hexagonal GaN, tantalum at the gallium position (TaGa), charge state +2
functional: r2SCAN
distance of the tantalum atom from its nominal lattice position: 0.03 Å